Q: What does r2SCAN give for gallium-site germanium (next to 4 Sb) in tetragonal Ga₃InP₂Sb₂ (space group P4̄m2, #115) (substituted fraction x = 1/12)?
A: The energy of substitution is 1.24 eV.

Task: estimate the HSE06+D3(BJ) result for a substitutional silicon atom in rhombohedral arsenic (substituted fraction x = 1/54) (remark: doubtful: it includes the strain energy of another functional's geometry).
Answer: energy of substitution -0.20 eV

Task: estimate the r²SCAN+D3(BJ)-ATM result for selenium-site iodine (site 2 of 4) in trigonal Ga₃In₅Se₄Te₄ (space group P3m1, #156) (substituted fraction x = 1/12) (remark: doubtful: it includes the strain energy of another functional's geometry).
Answer: energy of substitution 0.85 eV

Task: estimate the r²SCAN+D3(BJ) result for sulfur-site nitrogen (site 4 of 6) in trigonal S₆Se₄Sn₄Zr (space group P3m1, #156) (substituted fraction x = 1/18) (remark: doubtful).
Answer: energy of substitution 3.06 eV

Task: estimate the rev-vdW-DF2 result for tellurium-site bismuth (site 3 of 5) in trigonal Pb₄SSn₂Te₅ (space group P3m1, #156) (substituted fraction x = 1/20) (remark: doubtful: it includes the strain energy of another functional's geometry).
Answer: energy of substitution 1.20 eV

Task: estimate the vdW-DF2 result for zinc-site aluminum in tetragonal AgBa₄Zn (space group P4/mmm, #123) (substituted fraction x = 1/4) (remark: doubtful: it includes the strain energy of another functional's geometry).
Answer: energy of substitution 0.20 eV

Task: estimate the r2SCAN result for hafnium-site tungsten (3-fold site) in trigonal Hf₃N₄Sc₂ (space group P3̄m1, #164) (substituted fraction x = 1/12).
Answer: energy of substitution 1.40 eV

Q: What does MACE-MPA-0 (machine-learned potential) give for Cl substituting for S (site 4 of 4) in Cd4HgS4Se (space group P1) (1 in 16)?
A: The energy of substitution is -0.56 eV.

Q: What does HSE06 give for In substituting for Pd in CaPdAl6 (space group P4/mmm) (1 in 4) (remark: doubtful: it includes the strain energy of another functional's geometry)?
A: The energy of substitution is 3.23 eV.

Q: What does r²SCAN+rVV10+SOC give for antimony-site tin in monoclinic In₃SbTe₆ (space group P2₁/m, #11) (substituted fraction x = 1/4) (remark: doubtful: it includes the strain energy of another functional's geometry)?
A: The energy of substitution is -0.27 eV.

Q: What does GAM give for nitrogen-site boron in hexagonal InN₂Zr₃ (space group P6₃/mmc, #194) (substituted fraction x = 1/12) (remark: doubtful: it includes the strain energy of another functional's geometry)?
A: The energy of substitution is 1.27 eV.

Task: estimate the PBEsol result for P substituting for S (site 5 of 7) in Cd2Zn5S7 (space group R3m) (1 in 21).
Answer: energy of substitution 2.45 eV